DFT results

InGaZnO₄ in a low-density amorphous state at 5.24 g/cm³, O atom (bonded to 1 In, 1 Ga and 1 Zn at 1.85 to 2.11 Å), pristine, quenched model 7 by r2SCAN with semicore states (remark: such values missed their lab check; a learned potential made the glass) -> oxygen-17 quadrupolar coupling C_Q 5.19 MHz